{"formula": "ZrWC", "sg": "#189", "xc": "SCAN+rVV10", "density of states within about 0.2 eV of the Fermi level [states/eV per atom]": 0.697}
{"formula": "InAlS2", "sg": "#24", "xc": "DFT-LDA", "density of states within about 0.2 eV of the Fermi level [states/eV per atom]": 0.090}
{"formula": "Mg2CrSO8", "sg": "#38", "xc": "AM05", "remark": "doubtful", "mean electron effective mass [electron masses]": 2.81}
{"formula": "Sc3YAl2N6", "sg": "#164", "xc": "PET-OMAD-S (machine-learned potential)", "bulk modulus [GPa]": 203}